Simulation summary

1. RbCaAlTe3 (Cmcm): r2SCAN r2SCAN gap without the coupling 1.65 eV
2. LiBiZnO4 (Imma): r2SCAN r2SCAN gap without the coupling 0.81 eV
3. Rb3MoO3F3 (R3): r2SCAN r2SCAN gap without the coupling 4.43 eV
4. Ba2NbO(PO4)2F (P21): r2SCAN r2SCAN gap without the coupling 3.66 eV